Electrons in cubic HfO2 was studied in HSE06 + spin-orbit coupling, where its Seebeck coefficient at 300 K (doping 1e+18 per cm³) equals -564 μV/K, its Seebeck coefficient at 300 K (doping 1e+19 per cm³) equals -367 μV/K, its Seebeck coefficient at 300 K (doping 1e+20 per cm³) equals -181 μV/K and its Seebeck coefficient at 300 K (doping 1e+21 per cm³) equals -64 μV/K. Holes in BaSr3Ca2Mo2O12 (space group R3m) was studied in r2SCAN + spin-orbit coupling, where its Seebeck coefficient at 300 K (doping 1e+18 per cm³) equals 741 μV/K, its Seebeck coefficient at 300 K (doping 1e+19 per cm³) equals 543 μV/K, its Seebeck coefficient at 300 K (doping 1e+20 per cm³) equals 346 μV/K and its Seebeck coefficient at 300 K (doping 1e+21 per cm³) equals 158 μV/K.